SevenNet-l3i5+D3(BJ) (machine-learned potential) predicts that rhombohedral ordered Hf₀.₇₅Zr₀.₂₅S₂ (R3̄m, no. 166) has an alloy formation enthalpy from the R3̄m parent compounds HfS₂ and ZrS₂ of 0.800 meV/atom.